With DFT (r2SCAN), we obtain for CsKBi2O4 in C2 an average of the 4 shortest interatomic distances from the Bi site of 2.203 Å.
Calculations on Hg2Ge2Bi3As in C2 with DFT (r2SCAN) yield an average of the 4 shortest interatomic distances from the Bi site of 2.878 Å.
Calculations on Zn2Ge2P3Bi in C2 with DFT (r2SCAN) yield an average of the 4 shortest interatomic distances from the Bi site of 2.662 Å.
Calculations on monoclinic Al4 Bi4 Ga1 In1 P2 in Cm with DFT (r2SCAN) yield an average of the 4 shortest interatomic distances from the Bi site of 2.756 Å.
With DFT (r2SCAN), we obtain for monoclinic Al1 Bi1 In3 P3 in Cm an average of the 4 shortest interatomic distances from the Bi site of 2.806 Å.